gas-phase reaction Pt(CH3)(OH)(CO)2 + H2O → Pt(OH)2(CO)2 + CH4 by ωB97X-D3(BJ) => r_Pt–O (new bond in product 1) 1.94 Å, Pt-O Mayer BO (bond formed, product 1) 0.87, q_Hirshfeld(Pt) in product 1 0.40 e, H–C internuclear separation for the new bond in the second-listed product 1.10 Å, Mayer bond order of the new H-C bond in the second product 1.00